Pb3Yb (111) surface in Pm-3m, 11.1 Å slab by PET-OMat-S (machine-learned potential) -> surface energy per unit area 0.32 J/m^2
CdGeK2Se4 (100) surface in I-4, 7.5 Å slab by PET-OMat-S (machine-learned potential) -> surface energy per unit area 0.16 J/m^2
vacancy-ordered double perovskite Cl6HfRb2 (111) surface, 11.7 Å slab by PBEsol -> surface energy per unit area 0.06 J/m^2
InPt3 (0001) surface in P6_3/mmc, 9.2 Å slab by PBEsol -> surface energy per unit area 1.57 J/m^2
AgInSn3 (100) surface in C2/m, 9.2 Å slab by PET-MAD-S 1.6 (machine-learned potential) -> surface energy per unit area 0.41 J/m^2
CNSn2Zr4 (11-20) surface in P-3m1, 5.0 Å slab by PET-OMAD-S (machine-learned potential) -> surface energy per unit area 1.88 J/m^2
SbTeU (100) surface in P4/nmm, 10.6 Å slab by MACE-MPA-0 (machine-learned potential) -> surface energy per unit area 0.78 J/m^2
CoIn2 (101) surface in I4/mcm, 6.3 Å slab by MACE-MPA-0 (machine-learned potential) (remark: doubtful: the cells may differ in a second way, such as a distortion that only some of them made, so their differences needn't come from the stated change) -> surface energy per unit area 0.86 J/m^2